monoclinic HfO2 in P21/c, Ba on Hf's site, net spin 1 μB at charge +1 and 0 μB at charge 0; HSE06 (remark: the host also self-traps holes; from an extrapolated curve; such barriers missed their lab check, and real ones can be far lower); classical hole capture barrier at charge 0 from the configuration coordinate diagram 0.03 eV; hole capture barrier from Marcus theory (initial charge state 0) 0.05 eV
beta-silicon nitride, Si–vacancy defect pair (SiN–VN), on N bonded to 3 Si at 1.73 Å on average and N bonded to 3 Si at 1.74 Å on average, magnetization 1 μB per cell at charge +1 and 0 μB per cell at charge 0, not the lowest-energy form at charge 0; HISS (remark: from an extrapolated curve; such barriers missed their lab check, and real ones can be far lower); classical hole capture barrier at charge 0 from the configuration coordinate diagram 0.71 eV